{"compound": "TiP2", "space_group": "Pnma", "system": "(210) surface", "method": "the study of adsorption in HSE06 (starting from r2SCAN's structures)", "adsorption energy of O by HSE06 [eV]": -0.258}
{"compound": "Zn15SnGe16As8P24", "space_group": "P1", "system": "(100) surface", "method": "DFT-r2SCAN", "remark": "may be polar", "surface energy [J/m²]": 0.91}